Simulation summary

## anatase O2Ti (I4_1/amd), hydrogen at an interstitial site complexed with an aluminum-on-titanium substitution (H_i–Al_Ti), charge +1, spin 1/2, about Cs symmetry, nucleus: Al with 6 O at 1.84 to 1.98 Å, part of the defect, 1.92 Å from the atom with the most spin
HSE06 results
remark: a lower, rearranged state exists; the isotropic part lacks core polarization
²⁷Al Fermi contact coupling A_iso: -19.9 MHz
axial part b of the aluminum-27 hyperfine interaction (A∥ = A_iso + 2b): 1.16 MHz

## wurtzite AlN (P6_3mc), titanium-on-aluminum substitution complexed with a gallium-on-aluminum substitution (TiAl–GaAl), charge 0, spin 1/2, about C1 symmetry, nucleus: Al with 4 N at 1.86 to 1.90 Å, 3.17 Å from the atom with the most spin
HSE06 results
remark: the isotropic part lacks core polarization
²⁷Al Fermi contact coupling A_iso: 14.9 MHz
axial part b of the aluminum-27 hyperfine interaction (A∥ = A_iso + 2b): 1.18 MHz